DFT results

## Al2Ga in I4/mmm, (001) surface plane, 11.7-Å-thick slab
PBE+D2 results
work function: 4.26 eV

## niobium disulfide, neutral niobium monovacancy (VNb) in a sheet, 36-atom simulation cell
WC results
work function: 6.16 eV